{"formula": "an O vacancy near the interface of SiO2 on 4H-SiC(11-20)", "case": "3.9 Å into the amorphous SiO2 from interface 1, at a site bonded to 2 Si", "xc": "HSE06 hybrid DFT", "remark": "one site in one model; shallow levels aren't counted", "stable net charge throughout the forbidden gap of the 4H polytype of SiC [e]": 0.00}